DFT results

crystal & symmetry & method & surface energy σ [J m-2] \\
\hline
TiTc (100) & Pm$\bar{3}$m & r²SCAN & 2.77 \\